Simulation summary

## normal Si-O bond in the near-interface region of SiO2 on Si-strained Si0.75Ge0.25(001), 0.8 Å into the amorphous SiO2 from interface 1, total charge 0, reaction: Si-O + HF → Si-F + H-O
HSE06 + transition-state theory with a kT/h prefactor results
remark: one path at one site in one model; not checked against measurements
lg(kf/s⁻¹), ZPE-corrected, at 125 °C: -7.7
lg(kf/s⁻¹), ZPE-corrected, at 400 °C: 1.0
log10 kr (s⁻¹, ZPE-corrected, T = 125 °C): 9.3
log10 kr (s⁻¹, ZPE-corrected, T = 400 °C): 11.0

## a C dangling bond (backed by three Si) near the interface of SiO2 on the polar faces of 4H-SiC, 0.8 Å into the 4H-SiC from interface 2, the C face, (000-1), of 4H-SiC against SiO2, total charge -1, reaction: C-H → bare C + H in a nearby bond
HSE06 + transition-state theory with a kT/h prefactor results
remark: one path at one site in one model; the bonds that change differ from those named; this method missed its lab check
lg(kf/s⁻¹), ZPE-corrected, at 125 °C: -22.4
lg(kf/s⁻¹), ZPE-corrected, at 400 °C: -7.7
log10 kr (s⁻¹, ZPE-corrected, T = 125 °C): -13.2
log10 kr (s⁻¹, ZPE-corrected, T = 400 °C): -2.3

## O-vacancy defect near the interface between Al2SiO5 and GaN(0001), 1.1 Å into the amorphous Al2SiO5 from interface 2, the N face, (000-1), of GaN against Al2SiO5, total charge 0, reaction: among the atoms of the O vacancy + H2, a step that breaks Al-Si and H-H and forms Al-H, Al-H, Al-H, O-Si and Si-H
HISS + transition-state theory with a kT/h prefactor results
remark: one path at one site in one model; a more direct path may be much lower; not checked against measurements
lg(kf/s⁻¹), ZPE-corrected, at 125 °C: -14.0
lg(kf/s⁻¹), ZPE-corrected, at 400 °C: -2.8
log10 kr (s⁻¹, ZPE-corrected, T = 125 °C): -16.1
log10 kr (s⁻¹, ZPE-corrected, T = 400 °C): -4.0

## near-interface Ge dangling bond with three O back-bonds at GeO2/Ge(001), 3.7 Å into the amorphous GeO2 from interface 2, total charge 0, reaction: Ge-H + HCl → Ge-Cl + H2
RPBE + transition-state theory with a kT/h prefactor results
remark: one path at one site in one model; an end point may not be fully relaxed; the reactants have a lower arrangement; not checked against measurements
lg(kf/s⁻¹), ZPE-corrected, at 125 °C: -16.7
lg(kf/s⁻¹), ZPE-corrected, at 400 °C: -4.4

## a regular Al-O bond near the interface of Al2O3 on Ge(001), 0.9 Å into the amorphous Al2O3 from interface 1, the upper (001) face of Ge against Al2O3, total charge 0, reaction: Al-O + HF → Al-F + H-O
RPBE + transition-state theory with a kT/h prefactor results
remark: one path at one site in one model; a route with other bond changes is lower; not checked against measurements
lg(kf/s⁻¹), ZPE-corrected, at 125 °C: 0.6
lg(kf/s⁻¹), ZPE-corrected, at 400 °C: 5.9

## Si dangling bond back-bonded to three O atoms near the interface of SiO2 on Si0.5Ge0.5(001) strained to Si, 3.6 Å into the amorphous SiO2 from interface 2, total charge 0, reaction: Si-H + HCl → Si-Cl + H2
RPBE + transition-state theory with a kT/h prefactor results
remark: one path at one site in one model; not checked against measurements
lg(kf/s⁻¹), ZPE-corrected, at 125 °C: -4.6
lg(kf/s⁻¹), ZPE-corrected, at 400 °C: 2.8

## Ga3≡N• dangling bond near the SiO2/polar GaN interfaces, 0.9 Å into the GaN from interface 2, the N face, (000-1), of GaN against SiO2, total charge 0, reaction: N-H → bare N + H on a nearby anion
RPBE + transition-state theory with a kT/h prefactor results
remark: one path at one site in one model; not checked against measurements
lg(kf/s⁻¹), ZPE-corrected, at 125 °C: 1.4
lg(kf/s⁻¹), ZPE-corrected, at 400 °C: 6.4

## near-interface oxygen vacancy in a-HfO2/a-SiO2, structural model 2, 1.0 Å into the amorphous HfO2 from interface 1, total charge +2, reaction: H in the O vacancy + H on a nearby anion → the vacancy + H2
r²SCAN + transition-state theory with a kT/h prefactor results
remark: one path at one site in one model; the reactants have a lower arrangement; not checked against measurements
lg(kf/s⁻¹), ZPE-corrected, at 125 °C: 6.3
lg(kf/s⁻¹), ZPE-corrected, at 400 °C: 9.3

## a-Hf0.5Zr0.5O2/a-SiO2 interface with a nearby oxygen vacancy, 5.4 Å into the amorphous SiO2 from interface 1, total charge 0, reaction: Si-Si + H2 → Si-H + H-Si
r²SCAN+rVV10 + transition-state theory with a kT/h prefactor results
remark: one path at one site in one model; not checked against measurements
lg(kf/s⁻¹), ZPE-corrected, at 125 °C: -29.6
lg(kf/s⁻¹), ZPE-corrected, at 400 °C: -12.0

## near-interface Ge dangling bond with three Ge back-bonds at SiO2/Ge(001), 1.1 Å into the Ge from interface 2, total charge 0, reaction: Ge-H → bare Ge + H in a nearby bond
HISS + transition-state theory with a kT/h prefactor results
remark: one path at one site in one model; not checked against measurements
lg(kf/s⁻¹), ZPE-corrected, at 125 °C: -15.3
lg(kf/s⁻¹), ZPE-corrected, at 400 °C: -3.6

## In dangling bond with two As and one O back bonds near the interface between Al2O3 and In-terminated InAs(001), 0.7 Å into the InAs from interface 2, the lower cation-terminated (001) face of InAs against Al2O3, total charge +1, reaction: In-H + H in a bond of the channel → bare In + H2
HSE06 + transition-state theory with a kT/h prefactor results
remark: one path at one site in one model; not checked against measurements
lg(kf/s⁻¹), ZPE-corrected, at 125 °C: 5.2
lg(kf/s⁻¹), ZPE-corrected, at 400 °C: 8.6
log10 kr (s⁻¹, ZPE-corrected, T = 125 °C): -4.2
log10 kr (s⁻¹, ZPE-corrected, T = 400 °C): 3.0

## near-interface Si dangling bond with three Si back-bonds at HfO2/Si(001), 0.7 Å into the Si from interface 2, the lower (001) face of Si against HfO2, total charge 0, reaction: Si-H + H2O → Si-OH + H2
r²SCAN+rVV10 + transition-state theory with a kT/h prefactor results
remark: one path at one site in one model; an end point may not be fully relaxed; more than one step, with one saddle converged; not checked against measurements
lg(kf/s⁻¹), ZPE-corrected, at 125 °C: 3.7
lg(kf/s⁻¹), ZPE-corrected, at 400 °C: 7.7

## near-interface V_O at Si(001)/SiO2, interface model 3, 0.1 Å into the amorphous SiO2 from interface 1, total charge +1, reaction: Si-H-Si → Si-Si + H on a nearby anion
r²SCAN + transition-state theory with a kT/h prefactor results
remark: one path at one site in one model; more than one step, with one saddle converged; not checked against measurements
lg(kf/s⁻¹), ZPE-corrected, at 125 °C: -9.5
lg(kf/s⁻¹), ZPE-corrected, at 400 °C: -0.1
log10 kr (s⁻¹, ZPE-corrected, T = 125 °C): 1.7
log10 kr (s⁻¹, ZPE-corrected, T = 400 °C): 6.5

## intact Si–N bond near the interface between Si3N4 and Si(001), 1.7 Å into the amorphous Si3N4 from interface 2, total charge 0, reaction: among the atoms of Si-N + H2, a step that breaks H-H and forms Si-H and N-H
r²SCAN+rVV10 + transition-state theory with a kT/h prefactor results
remark: one path at one site in one model; a more direct path may be much lower; not checked against measurements
lg(kf/s⁻¹), ZPE-corrected, at 125 °C: -18.1
lg(kf/s⁻¹), ZPE-corrected, at 400 °C: -5.2
log10 kr (s⁻¹, ZPE-corrected, T = 125 °C): -0.3
log10 kr (s⁻¹, ZPE-corrected, T = 400 °C): 5.3

## a Ga dangling bond (backed by two As and one O) near the interface of Al2O3 on cation-terminated In0.5Ga0.5As(001), 0.5 Å into the In0.5Ga0.5As from interface 2, the lower cation-terminated (001) face of In0.5Ga0.5As against Al2O3, total charge 0, reaction: among the atoms of Ga-H + H′2, a step that breaks In-H and H-H and forms Ga-H, In-O and H-H
HSE06 + transition-state theory with a kT/h prefactor results
remark: one path at one site in one model; a more direct path may be much lower; the reactants have a lower arrangement; not checked against measurements
lg(kf/s⁻¹), ZPE-corrected, at 125 °C: 9.8
lg(kf/s⁻¹), ZPE-corrected, at 400 °C: 11.3

## a-La2O3/a-SiO2 interface with a nearby oxygen vacancy, 0.8 Å into the amorphous La2O3 from interface 2, total charge +1, reaction: H in the O vacancy → the vacancy + H on a nearby anion
HSE06 + transition-state theory with a kT/h prefactor results
remark: one path at one site in one model; not checked against measurements
lg(kf/s⁻¹), ZPE-corrected, at 125 °C: -4.7
lg(kf/s⁻¹), ZPE-corrected, at 400 °C: 2.7
log10 kr (s⁻¹, ZPE-corrected, T = 125 °C): 8.2
log10 kr (s⁻¹, ZPE-corrected, T = 400 °C): 10.3

## Si_2O≡Si dangling bond near the Si(001)/Al2O3 interface, 0.6 Å into the Si from interface 2, the lower (001) face of Si against Al2O3, total charge 0, reaction: Si-H + H′2 → Si-H′ + HH′
r²SCAN+rVV10 + transition-state theory with a kT/h prefactor results
remark: one path at one site in one model; the same calculation in HSE06 missed its lab check
lg(kf/s⁻¹), ZPE-corrected, at 125 °C: -11.2
lg(kf/s⁻¹), ZPE-corrected, at 400 °C: -1.1
log10 kr (s⁻¹, ZPE-corrected, T = 125 °C): -11.1
log10 kr (s⁻¹, ZPE-corrected, T = 400 °C): -1.1

## unbroken Si-O bond near the HfO2/SiO2/Si0.75Ge0.25(001) interface (Si0.75Ge0.25 strained to Si), 1.7 Å into the amorphous SiO2 from interface 1, the upper (001) face of Si0.75Ge0.25 against SiO2, total charge 0, reaction: among the atoms of Si-O + H2O, a step that breaks Hf-O and O-H and forms O-H and Si-O
HISS + transition-state theory with a kT/h prefactor results
remark: one path at one site in one model; a more direct path may be much lower; an end point may not be fully relaxed; not checked against measurements
lg(kf/s⁻¹), ZPE-corrected, at 125 °C: -26.4
lg(kf/s⁻¹), ZPE-corrected, at 400 °C: -10.1
log10 kr (s⁻¹, ZPE-corrected, T = 125 °C): 5.3
log10 kr (s⁻¹, ZPE-corrected, T = 400 °C): 8.7

## a-Al2O3/a-SiO2 interface with a nearby oxygen vacancy, 0.9 Å into the amorphous SiO2 from interface 1, total charge 0, reaction: Si-Si + H2O → Si-OH + H-Si
r²SCAN + transition-state theory with a kT/h prefactor results
remark: one path at one site in one model; an end point may not be fully relaxed; more than one step, with one saddle converged; not checked against measurements
lg(kf/s⁻¹), ZPE-corrected, at 125 °C: -9.7
lg(kf/s⁻¹), ZPE-corrected, at 400 °C: -0.2

## an O dangling bond (backed by one Hf) near the interface of amorphous HfO2 on monolayer WSe2, 1.2 Å into the amorphous HfO2 from interface 1, total charge 0, reaction: O-H → bare O + H on a nearby anion
HSE06+D3(BJ) + transition-state theory with a kT/h prefactor results
remark: one path at one site in one model; not checked against measurements
lg(kf/s⁻¹), ZPE-corrected, at 125 °C: -8.6
lg(kf/s⁻¹), ZPE-corrected, at 400 °C: 0.4

## a regular Si-O bond near the interface of SiO2 on relaxed Si0.25Ge0.75(001), 2.1 Å into the amorphous SiO2 from interface 1, total charge 0, reaction: among the atoms of Si-O + H2, a step that breaks Si-O and H-H and forms Si-H and O-H
HISS + transition-state theory with a kT/h prefactor results
remark: one path at one site in one model; a more direct path may be much lower; not checked against measurements
lg(kf/s⁻¹), ZPE-corrected, at 125 °C: -28.8
lg(kf/s⁻¹), ZPE-corrected, at 400 °C: -11.5
log10 kr (s⁻¹, ZPE-corrected, T = 125 °C): -2.7
log10 kr (s⁻¹, ZPE-corrected, T = 400 °C): 3.9